When the point defect Ni$_\text{Hf}$ in tetragonal HfSiO$_4$ [I4$_1$/amd] (charge -2, spin 1, about C2v symmetry, nucleus: Si with 4 O at 1.61 to 1.63 Å, 2.71 Å from the atom with the most spin) is calculated with DD-PBE0 on HSE06 geometries, the atomic spin population (Voronoi partitioning) is 0.001 electrons.

We ran LAK on r²SCAN geometries on an O atom (bonded to 1 Ga and 2 Zn; 3.38 Å from the defect) at an O vacancy (charge 0; the missing O was bonded to 1 Ga and 3 Zn; nearest metals Zn at 1.4 Å, Ga at 1.7 Å, Zn at 1.9 Å, Zn at 2.4 Å and Zn at 3.4 Å) in amorphous Ga-Zn oxide (Ga:Zn = 1:2) (remark: such values missed their lab check; a learned potential made the glass) and found that its oxygen-17 quadrupolar coupling C_Q is 4.41 MHz.

When the Mg$_\text{Al}$–Ge$_\text{Al}$ center in AlN (charge -1, spin 1/2, about C1 symmetry, nucleus: N with 3 Al at 1.86 to 1.88 Å and 1 Ge at 1.99 Å, 1.99 Å from the atom with the most spin) is calculated with r²SCAN on HSE06 geometries (remark: this charge is never the stable one), the e²Qq/h (¹⁴N) is 1.29 MHz and the atomic spin population (Voronoi partitioning) is 0.150 electrons.

We ran RPBE on r²SCAN+rVV10 geometries on a polar o-phase (Pca21) HfO$_2$ (001) layer between two grounded Si-terminated MoSi$_2$ (001) contacts (8 cation planes thick, tetragonal MoSi2 strained to fit the film, abrupt single-domain model, polarization counted from cubic fluorite, polarized from bottom to top, with one O moved from the film's outermost layer into the electrode at the top interface, one per 52 Å², neutral cell) (remark: the same calculation in r2SCAN+rVV10 missed its lab check) and found that its energy with that O displaced into the electrode, relative to leaving it in place is 4.44 eV.

We ran HSE on the Ge$_\text{Si}$–F$_\text{C}$ center in 4H-SiC (4H polytype, charge 0, spin 1/2, on the hexagonal site of Si and the quasi-cubic site of C, about C1 symmetry, nucleus: Ge with 3 C at 1.95 to 2.06 Å, part of the defect, 3.53 Å from the atom with the most spin) and found that its ⁷³Ge NQCC (eQV_zz/h) is -24.9 MHz, its EFG asymmetry parameter η is 0.66, its atomic spin population (Voronoi partitioning) is 0.006 electrons, its site-projected net spin of s character (PAW sphere) is 0.001 electrons, its atomic p spin population ρ$_p$ (PAW sphere) is 0.001 electrons and its atomic d spin population ρ$_d$ (PAW sphere) is 0.002 electrons.

When the reaction La-O + HBr → La-Br + H-O of one molecule with one La-O bond in a-La$_2$Si$_2$O$_7$ (at one 2.64 Å bond picked as typical, with the attacked La bonded to 8 O, and the leaving O to 1 Si and 3 La at angles of 94°, 98° and 113° to the bond) is calculated with PBE0-D3(BJ) on r²SCAN+rVV10 geometries (remark: a learned potential made the glass; the molecule falls apart with no barrier; the attacked bond doesn't fully break), the calculated cell bandgap at the Γ point after the reaction is 6.80 eV.

When a Zn atom (neighbours O at 1.89, 1.90 and 1.91 Å; nearest metal Ga at 3.16 Å; 2.19 Å from the defect) at an O vacancy (charge +2; the missing O was bonded to 2 In and 2 Zn; nearest metals Zn at 2.2 Å, Zn at 2.2 Å, Ga at 2.7 Å, In at 2.8 Å and In at 2.9 Å) in amorphous InGaZnO_x (In/Ga/Zn molar ratio 1/1/4) is calculated with r²SCAN (remark: such values missed their lab check; a learned potential made the glass), the ⁶⁷Zn quadrupole coupling C_Q (eQV_zz/h) is 51.7 MHz and the EFG asymmetry parameter η is 0.26.

When the point defect F$_\text{i}$ in ferroelectric LiNbO$_3$ [R3c] is calculated with DD-RSH-CAM (remark: a lower state may be missing; the guest may have taken a host atom's site; this method missed its lab check), the (+2/+3) thermodynamic transition level above the valence band edge is 2.20 eV, the (+2/+3) thermodynamic transition level below the conduction band edge is 4.00 eV, the (+1/+2) thermodynamic transition level above the valence band edge is 2.53 eV, the (+1/+2) thermodynamic transition level below the conduction band edge is 3.66 eV, the (-1/+1) thermodynamic transition level above the valence band edge is 3.37 eV and the (-1/+1) thermodynamic transition level below the conduction band edge is 2.82 eV.

When a loss peak (mostly the O-H stretch of weakly hydrogen-bonded OH bonded to Si) in the infrared difference spectrum (after less before, reacting groups only, field normal to the surface, 20 cm-1 line width) of the step La-O-H* + Hf(NMe2)4 → La-O-Hf(NMe2)3* + HNMe2 (earlier: LaCp3 binds at O-H and loses Cp as CpH, then H2O replaces the grafted group's Cp with OH, releasing CpH (twice)) on OH-terminated α-cristobalite SiO$_2$(101) with 4.9 single Si-OH groups per nm² (1.6 nm² cell) is calculated with r²SCAN+rVV10 (remark: such values missed their lab check in r2SCAN+rVV10; other bonds also changed, which the equation doesn't show; the product may have lower forms), the harmonic frequency ω is 3771 cm⁻¹.

When the N$_\text{O}$–Hf$_\text{Zr}$ center in baddeleyite (ZrO$_2$) (charge +2, spin 1/2, on the O site with 3 Zr at a mean 2.09 Å, about C1 symmetry, nucleus: O with 1 Hf at 2.13 Å and 3 Zr at 2.14 to 2.29 Å, 2.61 Å from the atom with the most spin) is calculated with HSE, the ¹⁷O principal hyperfine coupling constant (smallest in magnitude) is -1.17 MHz, the ¹⁷O A-tensor eigenvalue of intermediate magnitude is -1.33 MHz, the largest-magnitude principal value of the ¹⁷O hyperfine tensor is -7.59 MHz and the core spin-polarisation contribution to A$_{iso}$(¹⁷O) is 1.44 MHz.

When a surface Ge atom (bonded to H and 2 Ge, and to O of the adsorbate; 1.5 Å below the adsorbate-free surface's top heavy atom) beside reacted O2 (inserted into a surface Ge-Ge bond) on dimerized Ge(100) (2×1) fully covered by OH/H pairs, one per dimer, with the OH groups in line along one side of the row (coverage 0.78 per nm²) is calculated with PBEsol ΔSCF on r²SCAN+rVV10 geometries (remark: a 3p hole stands in for the 3d one; other products may be lower), the Ge 3d5/2 core-level binding energy (CLBE, from the surface's pre-adsorption vacuum level, aligned to one measured peak) is 34.44 eV and the E$_B$(Ge 3d5/2) − E$_B$(substrate Ge 3d5/2) is 0.57 eV.

We ran r²SCAN ΔSCF on HSE06 geometries on an O atom (bonded to 3 Al at 1.74 to 1.92 Å; 2.2 Å from the defect's centre; 5.0 Å into the amorphous Al2O3 from the interface at the Si face (0001) of 4H-SiC) at an O vacancy (charge +2; 5.3 Å into the amorphous Al2O3 from the interface at the C face (000-1) of 4H-SiC) in a stack of Al$_2$O$_3$ layer on the 4H-SiC(0001) surface (remark: atoms' shifts narrowly missed their lab check; one small model of the interface; includes a wider rearrangement of the stack; not converged with the cell's size) and found that its O 1s BE shift (reference: mean peak position inside the amorphous Al$_2$O$_3$, defect absent) is 0.99 eV.